First-principles data

At the HSE level, B substituting for Ge (BGe) in alpha-quartz GeO2 (space group P3_121, #152) (charge +1, spin 1, about C1 symmetry, nucleus: O with 1 B at 1.48 Å and 1 Ge at 1.83 Å, 2.4 Å from the atom with the most spin) (remark: a lower, rearranged state exists) shows an isotropic ¹⁷O hyperfine coupling a of -22.0 MHz, an axial ¹⁷O hyperfine coupling b (A∥ = a + 2b) of -44.9 MHz, a quadrupole coupling eQVzz/h of ¹⁷O of 8.66 MHz, a field-gradient asymmetry η of 0.70, a net spin on the atom (in its Voronoi cell) of 0.566 electrons and a net s spin on the atom (in its PAW sphere) of 0.010 electrons.
At the scalar-relativistic MP2 level, a pair of neutral Li and Zr atoms in vacuum (head-on approach along the lowest potential curve found, at the stated c.m. energy) (remark: not checked against measurements) shows a distance of closest approach (at 1 eV) of 1.930 Å, a distance of closest approach (at 3 eV) of 1.596 Å, a distance of closest approach (at 10 eV) of 1.267 Å, a distance of closest approach (at 30 eV) of 1.002 Å, a distance of closest approach (at 100 eV) of 0.719 Å and a distance of closest approach (at 300 eV) of 0.500 Å.
According to LDA, polar Pca2₁ Hf0.5Zr0.5O2 with cation-site fractions of 12.5% Al and 6.25% W (zero stress, single Hf13Zr13Al4W2O64 SQS, single domain, axis 1 ∥ long axis, axis 3 ∥ P (fluorite reference)) (remark: not checked against measurements) has an elastic constant C11 of 306 GPa, an elastic constant C22 of 367 GPa, an elastic constant C33 of 356 GPa, an elastic constant C23 of 117 GPa, an elastic constant C13 of 82 GPa and an elastic constant C12 of 112 GPa.
According to rev-vdW-DF2, the reaction Cu(iPr-amd)* → Cu(CH3CH(CH2)NC(CH3)NCH(CH3)CH3)* + H* on Al-terminated θ-CuAl2(001) (iPr-amd: N,N'-diisopropylacetamidinate) (remark: this method puts whole depositions too far uphill) has a reaction energy (each species adsorbed separately) of 0.21 eV.
According to ωB97X-D3(BJ), gaseous Sn(NCO)4⁻ (doublet, anion of: tetrakis(isocyanato)tin) has a Hirshfeld charge on the Sn atom of 0.67 e, a least positive Hirshfeld charge on one isocyanato ligand of -0.45 e, a most positive Hirshfeld charge on one isocyanato ligand of -0.39 e, a Hirshfeld spin population on the Sn atom of 0.53, a lowest Hirshfeld spin population on one isocyanato ligand of 0.04 and a highest Hirshfeld spin population on one isocyanato ligand of 0.19.
At the PBE0-D3(BJ) level, the gas-phase reaction CH3CH(CH3)NCCHNC(CH3)CH3 → CH3C(CH3)NCH + CH3CH(CH3)NC (remark: not checked against measurements) shows a reaction enthalpy at 298 K of 203.3 kJ/mol and a reaction entropy at 298 K and 1 bar of 182 J/(mol K).
At the r²SCAN level, polar orthorhombic (Pca21) ZrO2 with Sn on 3.12% of the cation sites and uncompensated vacancies on 3.12% of the O sites (stress-free, one quasi-random Zr31SnO62 cell) (remark: not checked against measurements) shows a mean static permittivity (at fixed strain) of 28.3, a mean optical permittivity of 5.42, a static permittivity along the long axis a (at fixed strain) of 24.9, a static permittivity along b (at fixed strain) of 29.8 and a static permittivity along the polar axis c (at fixed strain) of 30.2.
According to r²SCAN + Boltzmann transport with a constant mean free path, monoclinic ordered Zr0.5Ti0.5Te2 (space group P2/m, #10) (crystal structure from r²SCAN, cell edges b, c, a in order of increasing length) (remark: not checked against measurements; without dispersion, so weakly bound layers or chains may lie too far apart) has a transverse orbital magnetoresistance Δρ/ρ (averaged over three axes, with field times mean free path at 100 T nm) of 3.8 %, a transverse orbital magnetoresistance Δρ/ρ (averaged over three axes, with field times mean free path at 1000 T nm) of 94 %, a longitudinal orbital magnetoresistance Δρ/ρ (averaged over three axes, with field times mean free path at 100 T nm) of 1.8 % and a longitudinal orbital magnetoresistance Δρ/ρ (averaged over three axes, with field times mean free path at 1000 T nm) of 21 %.
At the PBEsol + Boltzmann transport with a constant mean free path level, orthorhombic SrNiGe2 (strontium nickel germanide) (space group Cmcm, #63) (r2SCAN-relaxed structure, c < a < b) (remark: the same calculation in r2SCAN missed its lab check; a component's sign depends on the scattering that is assumed; so anisotropic that a polycrystal's value can lie far from the mean) shows an ordinary weak-field Hall coefficient at 295 K (negative if electron-like) (field along a) of 2.99 ×10⁻¹⁰ m³/C, an ordinary weak-field Hall coefficient at 295 K (negative if electron-like) (field along b) of -0.124 ×10⁻¹⁰ m³/C, an ordinary weak-field Hall coefficient at 295 K (negative if electron-like) (field along c) of 0.791 ×10⁻¹⁰ m³/C and an ordinary weak-field Hall coefficient at 295 K (negative if electron-like) (averaged over directions) of 1.22 ×10⁻¹⁰ m³/C.
At the LDA level, Sc-doped wurtzite GaN with Sc on 16.7% of cation sites ((0001) layer biaxially strained by -2%, one Ga40Sc8N48 quasirandom cell, no configurational averaging) (remark: not checked against measurements) shows a lattice constant a of 3.144 Å and a lattice constant c of 5.234 Å.
At the r²SCAN on r²SCAN+rVV10 geometries level, a surface Ti atom (bonded to 5 N, and to N of the adsorbate; 0.2 Å above the adsorbate-free surface's top heavy atom) beside intact adsorbed NO on TiN(100) (clean surface) (0.86 nm⁻² coverage) shows a Bader charge of Ti (ground state) of 1.84 e and a Bader charge of Ti (with the core hole, counting its charge) of 1.52 e.
At the transition-state theory on optB88-vdW//r²SCAN+rVV10 level, the reaction BuPO3H2* → BuPO3H2 at a full inhibitor layer of butylphosphonic acid (bound by BuPO3H2 + OH* → PC4H10O3* + H2O; 3.4 per nm²) on amorphous TiO2 with 4.1 OH per nm² (1.46 nm² cell) (remark: r2SCAN+rVV10 missed its lab check on layers' densities and losses; one patch of a glass that a learned potential made; with estimated vibrations) shows a Arrhenius activation energy of desorption of the gaseous product (250 °C) of 1.64 eV and a log10 of the rate constant of desorption of the gaseous product in s⁻¹ (250 °C) of 3.9.
According to a mean-field microkinetic model on rev-vdW-DF2 (worse than guessing on published processes), ABC-type thermal ALD of Mo on Mo(110) (A = MoI4, B = CH3CH2I, C = H2) (doses: 10 Pa for 2 s then 100 Pa for 10 s then 100 Pa for 10 s, with 5 s purges) (remark: this model missed its lab check; by-products leave only because the model's crowding weakens their binding; unlimited, CVD-like growth from an endless supply of gas; the outcome rests on a by-product's vapour pressure, which is very unsure) has a net Mo growth per cycle (400 °C) of 82 atoms/nm².
At the LAK on r²SCAN geometries level, a Zn atom (neighbours O at 1.93, 2.01, 2.03 and 2.07 Å; H at 2.02 Å; nearest metal Zn at 2.86 Å; 2.02 Å from the defect) at interstitial H (charge 0; as H on metal; nearest metals Zn at 1.7 Å, Zn at 2.0 Å, Zn at 2.0 Å, Zn at 2.7 Å and Zn at 3.1 Å) in amorphous In-Zn oxide (In:Zn = 1:3) (remark: a learned potential made the glass; the structure isn't a minimum in HSE06; the isotropic part lacks core polarization; this form is never the stable one in HSE06) shows an isotropic ⁶⁷Zn hyperfine coupling of -21.6 MHz, a principal ⁶⁷Zn hyperfine value (smallest in size) of -17.2 MHz, a principal ⁶⁷Zn hyperfine value (middle in size) of -22.3 MHz and a principal ⁶⁷Zn hyperfine value (largest in size) of -25.2 MHz.
At the optB88-vdW//rev-vdW-DF2 level, HCl* on Si-terminated CoSi2(111) (remark: the same calculation in rev-vdW-DF2 missed its lab check) shows an adsorption energy (negative if bound) of -0.25 eV.
At the LDA on r²SCAN+rVV10 geometries level, a vacancy of Al at the 180° domain wall on (21-30) in wurtzite AlN (an IDB* with a kink every 2½ cells, whose step moves those kinks, charge -3, one defect per 82 Å² of wall) (remark: not checked against measurements; uncorrected for its images' field, which can attract the wall) shows a binding energy to the wall (positive if they attract) of 0.622 eV and a size of its energy difference between the two domains of 0.000 eV.
At the ωB97M-V/SMD//B3LYP-D4 with no outer waters level, the ligand-exchange equilibrium [Bi(H2O)8]³⁺ + C2H2N3⁻ ⇄ [Bi(C2H3N3)(OH)(H2O)4]²⁺ + 3 H2O in aqueous medium (ligand, in any protonation state: 1,2,4-triazole) (remark: this method missed its lab check; the method's mean absolute error on like measurements is 8.1 log units) shows a log10 of the binding constant at 25 °C of 15.9 and a standard Gibbs energy of reaction at 25 °C of -90.9 kJ/mol.
According to r²SCAN + a Boltzmann size-effect model, hexagonal VSi2 (monocrystalline with (10-10) top facet, current flow in the plane of that facet and normal to [-12-10], zero surface specularity) (remark: not checked against measurements; its bulk resistivity comes from a calculation that missed its lab check) has a thin-film resistivity at 295 K (5 nm thick) of 41.9 μΩ cm, a thin-film resistivity at 295 K (10 nm thick) of 37.4 μΩ cm and a thin-film resistivity at 295 K (20 nm thick) of 35.3 μΩ cm.
According to HSE, O-vacancy defect in an a-Ga-Zn-O film composition of Ga:Zn = 1:2 (atomic) (E_F at CBM, ½O2 as reference state, 156-atom structure no. 7) (remark: a learned potential made the glass; not checked against measurements) has a formation energy at the most stable site (charge +2) of 2.93 eV and a formation energy at the most stable site (charge 0) of 2.84 eV.
According to LAK on r²SCAN geometries, an O atom (bonded to 2 In and 2 Ga; 2.62 Å from the defect) at an O vacancy holding one H (charge -1; as H on metal; the missing O was bonded to 2 In and 2 Ga; nearest metals Ga at 1.8 Å, Ga at 2.3 Å, In at 2.5 Å, Zn at 3.4 Å and In at 3.5 Å) in amorphous InGaZnO4 generated with a cooling rate of 270 K/ps (remark: such values missed their lab check; a learned potential made the glass; the structure isn't a minimum in HSE06; it may ionize in a larger cell; metals trap two of the electrons, and in HSE06 such forms are almost never as stable as charge +1; includes a lasting rearrangement of the glass) has a quadrupole coupling C_Q of ¹⁷O of 3.89 MHz.
At the optB88-vdW//rev-vdW-DF2 level, the dissociation of adsorbed CH2NH2 into adsorbed CH2NH and H on the Hf/N-terminated HfN(100) surface (remark: the same calculation in rev-vdW-DF2 missed its lab check; the program warned about an electronic state; the barrier may be too low, as DFT didn't follow the whole path) shows an activation barrier from the adsorbed reactant of 1.23 eV.
At the rev-vdW-DF2 level, SF6/c-TaN(100), clean surface, distorted (coverage 0.65 per nm², reacted: split into SF2 (on Ta) and 4 × F (on Ta), 4 S-F bonds opened) (remark: the same calculation in r2SCAN+rVV10 missed its lab check; the thin slab distorts; the surface is metastable, as it has a lower form) shows a reactive adsorption energy from the gas (negative if exothermic) of -10.94 eV.
At the PBE0-D3(BJ) on r²SCAN+rVV10 geometries level, the reaction Si-N + HF → Si-F + H-N of one molecule with one Si-N bond in amorphous Si36N22C28H54 (SiCN:H, [H] = 39 at.%) (attack on Si with 1 H, 1 N and 2 C ligands, at one bond of length 1.76 Å selected for a low TS, leaving N bridging 3 Si at 106° and 117° relative to the bond) (remark: barely checked against measurements; the glass is a bond-switching model; probably about 0.2 eV too low, to judge by coupled cluster on molecules; the highest of 2 saddles) shows a transition-state energy (relative to the free gas and the empty glass) of -0.04 eV and an activation barrier (from the molecule's lowest state beside the bond) of 0.34 eV.
According to transition-state theory on HSE06-D3(BJ)//r²SCAN+rVV10, H2 adsorbed on amorphous Si3N4 with 4.3 NH2 and 4.3 NH per nm², carrying the product of Mo(CO)6 → Mo(CO)5* + CO (supercell area of 1.16 nm²) (remark: not checked against measurements; one patch of a glass that a learned potential made; the slab has a lower form) has a Arrhenius activation energy of molecular desorption (250 °C) of 0.03 eV, a log10 of the rate constant of molecular desorption in s⁻¹ (150 °C) of 12.5, a log10 of the rate constant of molecular desorption in s⁻¹ (250 °C) of 12.5, a log10 of the rate constant of molecular desorption in s⁻¹ (350 °C) of 12.6 and a log10 of the rate constant of molecular desorption in s⁻¹ (450 °C) of 12.6.